Computed values

the CH2⁺ + CF3 + 2e⁻ fragmentation channel of gas-phase CF3CH2 under electron impact (parent molecule: 2,2,2-trifluoroethyl radical) was studied in PBE0-D3(BJ)//ωB97X-D3(BJ) (remark: not checked against measurements), where its 0 K thermochemical limit for the reaction equals 14.97 eV.